Calculations on an In atom (neighbours O at 2.04, 2.06, 2.06 and 2.09 Å; nearest metal In at 2.97 Å; 2.52 Å from the defect) at an O vacancy (charge +2; the missing O was bonded to 2 In and 1 Ga; nearest metals Ga at 2.1 Å, In at 2.5 Å, In at 2.5 Å, Ga at 2.6 Å and Ga at 3.3 Å) in amorphous InGaZnO4 with r2SCAN ΔSCF (remark: not checked against measurements; a learned potential made the glass; without the cell's charged background, about 0.2 eV higher per unit of positive charge) yield an EB(In 3d) − ⟨EB(In 3d, defect-free film)⟩ of 0.32 eV.